Simulation summary

Ba₂SrCu₃As₃ (R32), +1% uniaxial strain along [11-20], other dimensions held
functional: DFT-PBEsol
mean density of states in a window of roughly ±0.4 eV centred on E_F: 0.289 states/eV per atom
E(ε) − E(0): 0.914 meV per atom
tension-positive uniaxial stress: 1.283 GPa

Mg2Hg2SSe3 (R3m)
functional: WC
remark: doubtful: it includes the strain energy of another functional's geometry
enthalpy of formation: -0.81 eV/atom

TiFeN (P4/nmm)
functional: SCAN
remark: doubtful: it includes the strain energy of another functional's geometry
enthalpy of formation: -1.25 eV/atom

Ca₃Y (Cmmm), at 8 GPa
functional: WC
V/N: 28.8 Å³ per atom

PdB2SiO6 (R-3)
functional: DFT-r2SCAN
unit-cell parameter a: 4.578 Å
cell parameter along the c axis: 14.53 Å
mass per unit volume: 4.761 g/cm^3
average nearest-neighbor distance ⟨d_NN⟩: 1.505 Å

KTlI₂ (R3̄m), at 4 GPa
functional: DFT-PBEsol
direction-averaged hole mass m_h (harmonic mean): 0.605 m0

Ti₅Ru₆Al (Immm)
functional: DFT-HSE06
mean density of states in a window of roughly ±0.4 eV centred on E_F: 0.221 states/eV per atom

CsSbTe₂ (R3m), +1.2% shear strain between [0001] and [11-20]
functional: PET-MAD-S 1.6 (machine-learned potential)
E(ε) − E(0): 0.276 meV per atom
τ: 0.205 GPa

ScPt₂Cd (P4/mmm)
functional: DFT-HSE06
remark: doubtful: it includes the strain energy of another functional's geometry
enthalpy of formation: -1.02 eV/atom

C₃H₉ISn (P2₁/m)
functional: DFT (LDA)
remark: doubtful: it includes the strain energy of another functional's geometry
enthalpy of formation: -0.21 eV/atom

VFeCoAg (Pmmm)
functional: DFT-PBEsol
remark: doubtful
magnetization M: 0.23 μB/atom

Pt₇Pd (Fm3̄m), +0.75% biaxial strain in the (001) plane
functional: DFT-r2SCAN
calculated band gap: 0.00 eV

Hg₂Pb₃S₃Se₂ (Imm2)
functional: vdW-DF2
mean density of states in a window of roughly ±0.2 eV centred on E_F: 0.103 states/eV per atom

La₂Cu₂O₅ (Pbam), -1.2% biaxial strain in the (001) plane
functional: DFT-HSE06
calculated band gap: 0.00 eV

C₁₂H₁₂O₄ (C2/m), at 4.5 GPa
functional: v2-sregTM
remark: doubtful
m_e*: 5.22 m0

MgY₂Se₄ (I4̄), on the lattice of MgIn2Se4
functional: PET-OMat-S+D3(BJ) (machine-learned potential)
c11: 46.09 GPa
c12: 47.00 GPa
c13: 44.74 GPa
c33: 45.48 GPa
c44: 9.84 GPa

Li2MgCdN2 (R3m)
functional: PET-OMat-S (machine-learned potential)
polycrystalline shear modulus in the Voigt-Reuss-Hill approximation: 52.61 GPa
Young's modulus (Voigt–Reuss–Hill average): 132.8 GPa
c11: 157.6 GPa
c12: 42.40 GPa
c13: 76.60 GPa
c33: 132.9 GPa

PN2Cl5 (P1)
functional: PBEsol+D3
remark: doubtful
m_e*: 3.06 m0

BaCaTe₂ (P4/mmm), on the lattice of BaSrTe2
functional: DFT-PBEsol
c33: 65.51 GPa
c44: 13.33 GPa
Poisson's ratio from the Hill-averaged bulk and shear moduli: 0.234
longitudinal sound speed in the polycrystalline material: 3.371 km/s
polycrystalline shear wave velocity: 1.987 km/s
θ_D from the mean sound velocity: 193.0 K

BaTiTe₃ (P3m1)
functional: optB88-vdW
V/N: 34.5 Å³ per atom

CdHg₃Te₄ (Amm2)
functional: MS1
calculated band gap: 0.00 eV

Ca₄TeSF₄ (Cmmm), +1.2% uniaxial strain along [010]
functional: vdW-DF-cx
calculated smallest valence-to-conduction band gap at the same k-point: 2.708 eV

LuBiO2 (R-3m)
functional: SCAN
calculated band gap: 0.00 eV

carbon dioxide (CO₂) (Pnma), at 1 GPa
functional: HSE06+D3
b: 5.108 Å
cell parameter along the c axis: 3.657 Å
mass per unit volume: 1.762 g/cm^3
average nearest-neighbor distance ⟨d_NN⟩: 1.162 Å
shortest O–neighbor distance in the first coordination shell: 1.162 Å
d_max from O to its first coordination shell: 1.162 Å
observed: CO2 (solid, Pa-3) at ambient pressure: density 1.6 g/cm³